{"formula": "ferroelectric TaLiO3", "sg": "R3c, rhombohedral", "case": "neutral O_i defect, pure-element reservoirs, 40-atom supercell", "xc": "PBE", "formation energy E_f [eV]": 1.8}
{"formula": "Ga2In2Se3Te", "sg": "P3m1, trigonal", "case": "neutral Vac_In defect (next to 1 Ga and 3 Te), pure-element reservoirs, 32-atom supercell", "xc": "PBE+D3(BJ)", "formation energy E_f [eV]": 1.1}
{"formula": "LaAs3O9", "sg": "C222_1, orthorhombic", "case": "neutral Vac_O defect (site 1 of 5), pure-element reservoirs, 26-atom supercell", "xc": "r²SCAN", "remark": "doubtful: it includes the strain energy of another functional's geometry", "formation energy E_f [eV]": 2.5}
{"formula": "Ir2PdCuB2", "sg": "Cc", "case": "neutral Cu on the B site (next to 1 Cu, 4 Ir and 2 Pd), vs. pure elements, 24 atoms/cell", "xc": "PBE", "formation energy E_f [eV]": 3.4}